{"compound": "MnNi5", "space_group": "P-62m", "system": "(10-10) face, 11.1 Å film", "method": "HSE06", "calculated E_gap [eV]": 0.0}
{"compound": "MgBePbGeP4", "space_group": "I-4", "method": "HSE06", "calculated E_gap [eV]": 1.2}
{"compound": "Mg4CuO5", "space_group": "I4/mmm", "system": "(110) face, 6.3 Å film", "method": "HSE06", "remark": "doubtful", "calculated E_gap [eV]": 1.2}
{"compound": "WTe3", "space_group": "P2_1/m", "method": "HSE06", "calculated E_gap [eV]": 0.0}